{"compound": "SiO2", "space_group": "Ia-3, #206", "method": "r2SCAN meta-GGA", "calculated E_gap [eV]": 6.6, "measured": "SiO2 (quartz, P3121): band gap 9.0 eV (approximate)"}
{"compound": "(11-20) Ta4CN3 surface", "space_group": "P-6m2, #187", "method": "r2SCAN meta-GGA", "E_surf [J m-2]": 2.9}
{"compound": "yttrium oxide YO", "space_group": "P4/nmm, #129", "method": "r2SCAN meta-GGA", "density [g/cm3]": 6.29, "cohesive energy (E_coh) [eV/atom]": 6.48, "DOS(E_F) [per eV per atom]": 0.346}
{"compound": "scandium titanium nitride Sc4TiN4", "space_group": "I4/m, #87", "method": "r2SCAN meta-GGA", "shear modulus μ [GPa]": 123, "Young's modulus E [GPa]": 301}
{"compound": "ruthenium molybdenum telluride RuMo2Te4", "space_group": "P-1, #2", "method": "r2SCAN+rVV10", "atomic volume [Å³/atom]": 25}
{"compound": "lithium cadmium gallium arsenide LiCdGa3As4", "space_group": "P-43m, #215", "method": "HSE06 hybrid DFT", "calculated E_gap [eV]": 0.7}
{"compound": "niobium iridium boride NbIr2B2", "space_group": "Imm2, #44", "method": "r2SCAN meta-GGA", "shear modulus μ [GPa]": 138, "Young's modulus E [GPa]": 360}
{"compound": "sodium lithium carbide NaLiC12", "space_group": "Immm, #71", "method": "PBEsol with the coupling to phonons", "Sommerfeld constant γ [mJ/(mol K²)]": 8.64}